Computed values

a single Si vacancy in the near-interface region of SiO2 on (111)-oriented Si (3.8 Å into the Si from interface 2, at a site bonded to 4 Si) was studied in DFT-HSE06 (remark: one site in one model; a metastable level; the defect moves or rebonds away from this site; a nearby site is lower; a lower state of another sort isn't counted; this method missed its lab check), where its +2/+1 CTL with respect to the VBM of Si equals 0.93 eV, its EC − Et (+2/+1, Si) equals 0.19 eV, its E(+2/+1) − EV, with EV of amorphous SiO2 equals 4.58 eV and its depth of the (+2/+1) defect level below the conduction band edge of amorphous SiO2 equals 2.89 eV.

interstitial hydrogen near the interfaces of a HfO2/SiO2 bilayer dielectric on Si(001) (4.8 Å into the amorphous HfO2 from interface 2, the first interface of SiO2 with HfO2, bonded to 1 O at charge +1, bonded to 3 Hf at charge -1) was studied in HISS (remark: one site in one model; one charge is only metastable; the H stays a proton, with its electrons on the stack's own atoms; the same calculation in HSE06 missed its lab check), where its +1/0 CTL with respect to the VBM of Si equals 1.71 eV and its 0/-1 CTL with respect to the VBM of Si equals -1.01 eV.

Within HISS, an O vacancy with added F near the Si4O5N2/Si(001) interface (4.7 Å into the amorphous Si4O5N2 from interface 1) (remark: one site in one model; one charge is only metastable; its depth differs with its charge; the same calculation in HSE06 missed its lab check) is found to have a 0/-1 CTL with respect to the VBM of Si of 1.87 eV.

Pt substituting for Si near the interface between Si3N4 and Si(001) (3.9 Å into the Si from interface 1) was studied in DFT-HSE06 (remark: one site in one model; one charge is only metastable), where its +2/+1 CTL with respect to the VBM of Si equals -0.18 eV and its -1/-2 CTL with respect to the VBM of Si equals 1.37 eV.